Computed values

MgCdCu2O4 [Cmmm] by HSE (remark: doubtful: it includes the strain energy of another functional's geometry) => mixing enthalpy with respect to Cmmm MgCd3O4 and Cmmm MgCu3O4 240.7 meV/atom